Simulation summary

BaMg2N2 in P-3m1; r²SCANh; calculated direct gap E_g^dir: 2.26 eV; theoretical density: 4.55 g/cm³
ordered CsAgBr0.5Cl2.5 in I4mm, ISPIN = 1; HSEsol; calculated band gap: 0.0 eV
CaNi2GeSi in I4mm; r2SCAN meta-GGA; E_form: -0.6 eV atom⁻¹
TaOs3 in Pm-3m; r2SCAN meta-GGA; theoretical density: 20.94 g/cm³; cohesive energy: 8.23 eV atom⁻¹; electronic density of states at the Fermi level N(E_F): 0.97 per eV per atom
K3Cr4S8 in R-3m; r2SCAN meta-GGA; E_form: -1.0 eV atom⁻¹
ScCrF5 in C2/m; DFT (PBEsol); volume per atom: 15 A^3/atom
K2NiHgH6 in Fm-3m; r²SCAN+rVV10; volume per atom: 13 A^3/atom
Rb2SiTe2S in C2/m; r2SCAN meta-GGA; magnetic moment per atom: 0.0 μB per atom